Sr2AuAl7 (P4mm), neutral Al vacancy (site 4 of 5), 40-atom cell by r²SCAN -> density of states within about 0.4 eV of the Fermi energy 0.317 states/eV per atom
NbRu2Zn (Immm) by HSE06 -> density of states within about 0.4 eV of the Fermi energy 0.614 states/eV per atom
Mo3Al2C (P4_132) by OFR2 -> density of states within about 0.4 eV of the Fermi energy 0.656 states/eV per atom
BaCu2O3 (P2/m) by BLYP -> density of states within about 0.4 eV of the Fermi energy 0.336 states/eV per atom